{"compound": "O_i defect in amorphous In-Ga oxide, cation ratio In:Ga = 1:1", "system": "at a site where it rests at charge 0 as a peroxide ion, with O bonded to Ga at 1.97 Å, In at 2.23 Å, In at 2.53 Å, and O bonded to Ga at 1.85 Å, In at 2.34 Å, Fermi level at the conduction band minimum, against ½O2", "method": "DD-PBE0", "remark": "a learned potential made the glass; not checked against measurements, and a related check on crystals missed; one site in one model", "formation energy in charge state 0 [eV]": 1.08, "formation energy in charge state -2 [eV]": -1.85}
{"compound": "amorphous silicon oxycarbide with 9% C and no H (modelled as Si42C10O64)", "system": "reaction Si-O + H2O → Si-OH + H-O of one molecule with one Si-O bond, at one 1.67 Å bond picked for a low transition state, with the attacked Si bonded to 4 O, and the leaving O to 2 Si at an angle of 133° to the bond", "method": "rev-vdW-DF2 on r²SCAN+rVV10 geometries", "remark": "the same calculation in r2SCAN+rVV10 missed its lab check on reaction energies; the glass is a bond-switching model", "reaction energy relative to the gas-phase molecule and the pristine glass (negative = exothermic) [eV]": -1.18}
{"compound": "reduced-density amorphous InGaZnO4 (ρ = 5.24 g cm⁻³)", "system": "In atom (bonded to 5 O; to 6 O without the defect; 2.97 Å from the defect) at interstitial H (charge +1; as a hydroxyl; nearest metals In at 2.8 Å, Zn at 2.9 Å, In at 3.0 Å, Zn at 3.0 Å and In at 3.1 Å)", "method": "HSE06 on r²SCAN geometries", "remark": "such values missed their lab check, which had only other elements; a learned potential made the glass; includes a lasting rearrangement of the glass", "¹¹⁵In C_Q [MHz]": 288}
{"compound": "the aqueous cleavage of the Si-O bond of Si(CH3)3-OCH2CH3 by water", "system": "3 further explicit waters, in pure water, direct path with no adduct", "method": "ωB97M-V/SMD//B3LYP-D4", "remark": "this method missed its lab check", "overall free-energy barrier ΔG‡ (25 °C, largest climb from the reactants or any earlier minimum) [kJ mol⁻¹]": 144.8, "per-bond log10 TST rate (rate in s⁻¹) in water alone at T = 25 °C": -12.6}
{"compound": "ThSi2-type BaGe2", "system": "r2SCAN structure", "method": "PBEsol", "ρ₀λ product along a (constant mean free path approximation) [×10⁻¹⁶ Ω m²]": 30.2, "ρλ along the c axis at constant λ [×10⁻¹⁶ Ω m²]": 42.9, "resistivity × mean free path (constant MFP, based on direction-averaged conductivity) [×10⁻¹⁶ Ω m²]": 33.5}
{"compound": "AlF adsorbed on Rh(211)", "method": "detailed balance with unit sticking on rev-vdW-DF2", "remark": "this method missed its lab check on binding energies", "log10 of the desorption rate constant in s⁻¹ at 200 °C": -24.2, "log10 of the desorption rate constant in s⁻¹ at 300 °C": -17.3, "log10 of the desorption rate constant in s⁻¹ at 400 °C": -12.4}
{"compound": "HfO4Zr", "space_group": "Pc, monoclinic", "system": "Si_{Hf}-O_{i} complex, an ordered alloy, in its lowest form at each charge", "method": "HSE06", "remark": "not checked against measurements", "(+2/0) charge transition level above the VBM at -1.5% hydrostatic volume change [eV]": 1.204, "(+2/0) charge transition level above the VBM at +1.5% hydrostatic volume change [eV]": 1.305, "defect level E(+2/0) − E_v, (001) biaxial strain of -2% [eV]": 1.283, "defect level E(+2/0) − E_v, (001) biaxial strain of +2% [eV]": 1.244, "Fermi level above E_V at which the stable charge state changes between +2 and 0, at -1% strain under uniaxial stress along [100] [eV]": 1.222, "Fermi level above E_V at which the stable charge state changes between +2 and 0, at +1% strain under uniaxial stress along [100] [eV]": 1.281}
{"compound": "the gas-phase ion-pair formation e⁻ + Ga(OSiH3) → Ga⁺ + SiH3O⁻ + e⁻", "method": "B2GP-PLYP-D3(BJ)//ωB97X-D3(BJ)", "remark": "not checked against measurements", "thermodynamic threshold energy at 0 K [eV]": 7.89}
{"compound": "pristine Cu(111)", "system": "O atom (bonded to H and C, and to Cu of the surface) of intact adsorbed EtOH, coverage 1.14 per nm²", "method": "PBEsol ΔSCF on r²SCAN+rVV10 geometries", "O 1s binding energy (referenced to the Fermi level, calibrated to one measured line) [eV]": 533.04}
{"compound": "free pair of neutral neon and potassium atoms", "system": "lowest electronic state found, head-on collision, by centre-of-mass energy", "method": "scalar-relativistic Hartree-Fock", "remark": "not checked against measurements", "distance of closest approach at 1000 eV [angstrom]": 0.3849, "distance of closest approach at 3000 eV [angstrom]": 0.2342}
{"compound": "2nd intermediate of Ga-P scission in GaP wet etching (etchant HF, water solvent, cluster model Ga(OH)2(H2O)-PH2)", "system": "no further explicit waters, etchant at 1 mol/L, a path on which the metal first binds the new group; at this point: with the bond whole and a new group other than water on the metal", "method": "ωB97M-V/SMD//B3LYP-D4", "WBI of the Ga–P bond to the leaving group": 0.65, "partial charge on the central Ga from IAO population analysis [e]": 1.27, "IAO atomic charge on the departing P atom [e]": 0.30, "new-bond Ga–F Wiberg index": 0.55}
{"compound": "polar o-Hf0.5Zr0.5O2 with 3.12% of the cations replaced by Mn and 1.56% of the O sites left vacant as compensation", "system": "stress-free, one quasi-random Zr16Hf15MnO63 cell, uniform polarization reversal with the polar and spacer layers swapping roles", "method": "r²SCAN+rVV10", "remark": "another path to the same state is lower", "saddle-point volume per cation site [Å^3]": 35.76, "calculated energy band gap (at the transition state) [eV]": 1.98}
{"compound": "bare RuO2(110)", "system": "reaction SiMe3(NMe2) → SiMe3* + NMe2* (dissociative adsorption), 1.18 nm² cell", "method": "r²SCAN+rVV10", "remark": "r2SCAN+rVV10's magnetism here may be an artefact", "change in activation energy on including ZPE, with the adsorbed state as the initial state [eV]": -0.02, "zero-point vibrational contribution to the energy of the activated complex, relative to the separated reactants [eV]": -0.03, "ZPE(adsorbed state before reaction) − ZPE(separated reactants) [eV]": 0.00, "ΔE_ZPE of the product state, referenced to the separated reactants [eV]": 0.03}
{"compound": "hexagonal GaN", "system": "Ru_{Ga} defect, in its lowest form at each charge", "method": "HSE06", "remark": "the spin is unsure; not checked against measurements", "lowest principal value of the force dipole tensor at defect charge q = -1, Fermi level at the top of the valence band (positive when it dilates the crystal) [eV]": 7.0, "middle of the three eigenvalues of the elastic dipole P, charge state q = -1, Fermi level pinned at the VBM, P > 0 for expansion [eV]": 8.4, "highest elastic dipole principal value for the defect with charge -1, Fermi level at the top of the valence band (expansion positive) [eV]": 11.0}
{"compound": "tungstenite (S2W)", "space_group": "P63/mmc, hexagonal", "system": "Sr_{W} defect", "method": "r²SCAN+rVV10", "remark": "this charge state isn't settled", "Bader charge on Sr for defect charge state q = -2 [e]": 1.25}
{"compound": "initially bare wurtzite ZnO(10-10), after adsorbing 1.5 H per nm²", "system": "reaction H(g) → H(surface), 1.34 nm² cell", "method": "RPBE//r²SCAN+rVV10", "remark": "not checked against measurements", "average reaction energy from zero to this coverage [eV]": -2.49}
{"compound": "Si0.5Ge0.5(100)-(2×1), with one H on each dimer atom, after adsorbing 0.8 HCl per nm²", "system": "reaction HCl(g) → HCl(surface, split or whole), 1.23 nm² cell", "method": "RPBE//r²SCAN+rVV10", "remark": "r2SCAN+rVV10 missed its lab check on metals; a rebuilt layer, which a real surface needn't reach; one random arrangement of the alloy", "average reaction energy from zero to this coverage [eV]": -0.49}
{"compound": "Mo/MoO3/Mo sandwich with bcc (110) leads and ~7 Å of melt-quenched MoO3", "system": "the lowest in energy of 3 small samples, listed from the bottom up, close-packed rows parallel", "method": "r²SCAN + Landauer transport", "remark": "this method missed its lab check on sharp joins of pure metals; a learned potential made the glass; the film has reacted with the leads", "RA_↑ [fΩ m²]": 13.6, "RA_↓ [fΩ m²]": 20.3}
{"compound": "polar orthorhombic (Pca21) Hf0.5Zr0.5O2 with Ce on 6.25% of the cation sites", "system": "(111) film at -1% biaxial strain, one quasi-random Hf15Zr15Ce2O64 cell", "method": "r²SCAN", "remark": "not checked against measurements", "calculated energy band gap (counting any defect levels) [eV]": 2.37}
{"compound": "bare Ru(0001)", "system": "reaction Hf(NMe2)4 → C8H23HfN4* + H* (by C-H scission; Hf(NMe2)4 = tetrakis(dimethylamido)hafnium) at a full inhibitor layer of methoxytrimethylsilane (bound by SiMe3(OMe) → SiC4H11O* + ½ H2; 2.5 per nm²), 1.57 nm² cell, gas at 10 Pa", "method": "transition-state theory on r²SCAN+rVV10", "remark": "not checked against measurements; with estimated vibrations", "Arrhenius activation energy at 250 °C, relative to the adsorbed state [eV]": 0.70, "base-10 logarithm of the Arrhenius A factor for reaction from the adsorbed precursor state in s⁻¹ at 250 °C": 8.6, "log10 k_fwd (k_fwd in s⁻¹, adsorbed reactant) at 250 °C": 1.8, "common logarithm of the rate coefficient for the reverse process (per second) at 250 °C": 7.0, "base-10 logarithm of the reactive sticking coefficient, 250 °C": -11.3}
{"compound": "beta-Ga2O3", "space_group": "C2/m, monoclinic", "system": "Te_{O} defect, on the O site with 3 Ga neighbours at a mean 1.91 Å, net spin 1 μB at charge +1 and 0 μB at charge 0", "method": "DD-r²SCAN", "remark": "one charge is never the lowest (negative U)", "transition level ε(+/0) measured from the VBM [eV]": 2.76, "transition level ε(+/0) measured down from the CBM [eV]": 2.78}
{"compound": "hydroxylated (-111) surface of monoclinic HfO2, bearing 2.3 terminal and 2.3 bridging OH groups per square nanometre", "system": "reaction O-H* + AlEt3 → O-AlEt2* + C2H6 (first ligand exchange), 1.31 nm² cell", "method": "RPBE//r²SCAN+rVV10", "remark": "not checked against measurements", "adsorption energy before reaction, E(adsorbed) − E(separated) [eV]": -0.23, "E(separated products, best site found) − E(separated reactants) [eV]": -2.30}
{"compound": "wurtzite BeO", "system": "H_{i}-H_{i} complex, charge 0", "method": "r²SCAN", "remark": "such values missed their lab check, which had only other elements", "initial-state chemical shift of the Be 1s binding energy with respect to the defect-free host, averaged over 3 atoms located 1.7 Å from the center of the defect [eV]": 0.61, "initial-state chemical shift of the Be 1s binding energy with respect to the defect-free host, averaged over 3 atoms located 2.3 Å from the center of the defect [eV]": 0.21, "initial-state chemical shift of the Be 1s binding energy with respect to the defect-free host, averaged over 2 atoms located 3.2 Å from the center of the defect [eV]": -0.13}
{"compound": "bare W(110) surface", "system": "reaction Ta(NMe2)5 → Ta(NMe2)4* + NMe2* (Ta(NMe2)5 = pentakis(dimethylamido)tantalum) at a full inhibitor layer of acetylacetone (enol) (bound by Hacac → C5H7O2* + ½ H2; 2.7 per nm²), 1.48 nm² cell, gas at 10 Pa", "method": "transition-state theory on optB88-vdW//r²SCAN+rVV10", "remark": "not checked against measurements; from a constrained structure, not a true saddle; the final products' energy is unknown; with estimated vibrations", "log10(r_net / s⁻¹) per site at 150 °C, competing reactions neglected": -56.1, "log10(r_net / s⁻¹) per site at 250 °C, competing reactions neglected": -46.6, "log10(r_net / s⁻¹) per site at 350 °C, competing reactions neglected": -40.1}